Computed values

[PBEsol on r²SCAN+rVV10 geometries] freestanding HfO2 membrane with (-111) faces and 6 cation layers, derived from the monoclinic P21/c polymorph, bare, doped with 1 Ca for Hf and 1 O vacancy per 44 Å² cell, dopants in the second cation layer (remark: not checked against measurements): solution energy (taking up rock-salt CaO and giving off monoclinic HfO2) = 1.170 eV per Ca, change in the vacuum level difference across the slab relative to the undoped slab (surface closer to the dopants minus surface farther away) = -0.36 eV